{"formula": "OH-terminated α-cristobalite SiO₂(101) with 4.9 single Si-OH groups per nm²", "case": "band of the antisymmetric C-H stretch of CH3 bonded to Hf (2 modes per cell) at the reacting site after the step O-H* + Hf(MeCp)2Me(OMe) → O-Hf(MeCp)2Me* + MeOH, slab model with a cell area of 1.6 nm²", "xc": "r²SCAN+rVV10", "remark": "such values missed their lab check in r2SCAN+rVV10; the product may have lower forms", "harmonic wavenumber (intensity-weighted mean) [cm-1]": 3074, "anharmonic wavenumber (Morse estimate) [cm-1]": 2944, "harmonic wavenumber with D in place of H [cm-1]": 2274}